- K2NaLi3Ni2O4 (space group C222): HSE (remark: doubtful: the cell and its end members may not have kept one structure) ΔE_mix vs. I4/mmm KNa₂NiO₂ and I4/mmm KLi₂NiO₂ 12.55 meV per atom